Calculated properties

Task: estimate the PET-OMAD-S (machine-learned potential) result for monoclinic SnCu₂BaS₂Se₂ (space group C2).
Answer: enthalpy of formation -0.74 eV per atom

Q: What does PET-OMat-S (machine-learned potential) give for tetragonal VNi₂Al₃ intermetallic (space group P4/mmm)?
A: The enthalpy of formation is -0.51 eV per atom.

Task: estimate the HSE result for Ni4In5Sn3 (space group P-43m).
Answer: enthalpy of formation -0.24 eV per atom

Q: What does SG4 give for Sr6SnPbNF (space group F-43m)?
A: The enthalpy of formation is -1.15 eV per atom.

Task: estimate the r2SCAN+D3(BJ)-ATM result for monoclinic yttrium scandium oxide Y₃Sc₅O₄ (space group C2).
Answer: enthalpy of formation -2.12 eV per atom

Q: What does GGA-PBEsol give for monoclinic indium gallium aluminum antimonide InGa₂Al₂Sb₅ (space group Cm)?
A: The enthalpy of formation is -0.10 eV per atom.

Q: What does LDA give for rhombohedral Hg₇S₅SeTe (space group R3m) (remark: doubtful: it includes the strain energy of another functional's geometry)?
A: The enthalpy of formation is -0.13 eV per atom.

Task: estimate the r²SCAN result for tetragonal YScZn₆ intermetallic (space group P4/mmm).
Answer: enthalpy of formation -0.31 eV per atom

Q: What does LDA give for hexagonal tungsten titanium carbide W₂Ti₃C₅ (space group P6̄m2)?
A: The enthalpy of formation is -0.21 eV per atom.

Task: estimate the r²SCAN result for monoclinic barium strontium aluminum arsenide Ba₂SrAl₂As₄ (space group C2/m).
Answer: enthalpy of formation -1.16 eV per atom

Q: What does LDA give for MgAg2SiSe4 (space group Pmn21) (remark: doubtful: it includes the strain energy of another functional's geometry)?
A: The enthalpy of formation is -0.45 eV per atom.

Task: estimate the WC result for monoclinic Ca₂BaC₃N₆ (space group C2/m) (remark: doubtful: it includes the strain energy of another functional's geometry).
Answer: enthalpy of formation -1.03 eV per atom

Q: What does SevenNet-l3i5 (machine-learned potential) give for Mg2SnGeO6 (space group C2/m)?
A: The enthalpy of formation is -1.95 eV per atom.

Q: What does r2SCAN+rVV10 give for Co2Ni4In2BC (space group I4/mmm)?
A: The enthalpy of formation is -0.09 eV per atom.

Task: estimate the SOGGA result for cubic ScTiFe₄ intermetallic (space group F4̄3m) (remark: doubtful).
Answer: enthalpy of formation -0.29 eV per atom

Q: What does SevenNet-0 (machine-learned potential) give for monoclinic gadolinium potassium sodium sulfide Gd₃KNa₂S₆ (space group C2/m)?
A: The enthalpy of formation is -1.85 eV per atom.

Q: What does r2SCAN+rVV10 give for tetragonal YNi₂Zn₄ intermetallic (space group I4/mmm)?
A: The enthalpy of formation is -0.30 eV per atom.

Task: estimate the r²SCAN result for trigonal Al₂Zn₂S₂Se₃ (space group P3̄m1) (remark: doubtful: it includes the strain energy of another functional's geometry).
Answer: enthalpy of formation -0.91 eV per atom

Task: estimate the GGA-PBEsol result for monoclinic Cd₂Li₂Na₂Se₃S (space group C2).
Answer: enthalpy of formation -0.89 eV per atom

Q: What does r2SCAN-L give for cubic PdSiTe (space group F4̄3m)?
A: The enthalpy of formation is 0.06 eV per atom.

Task: estimate the GGA-PBEsol result for tetragonal barium titanium phosphide BaTi₂P₂ (space group I4/mmm).
Answer: enthalpy of formation -1.08 eV per atom

Task: estimate the r2SCAN-L result for FeNi5 (space group P4/mmm).
Answer: enthalpy of formation -0.02 eV per atom

Task: estimate the r²SCAN result for orthorhombic CdLi₂GeSe₂Te₂ (space group Fmm2).
Answer: enthalpy of formation -0.73 eV per atom

Experiment gives Mg2SiO4 (Fd-3m) a formation enthalpy of -2133.2 kJ/mol, or -3.1585 eV/atom (γ (spinel), 298 K, assessed from calorimetry and phase equilibria).
Q: What does RPA@r2SCAN give for Mg2SiO4 (space group Fd-3m)?
A: The enthalpy of formation is -3.10 eV per atom.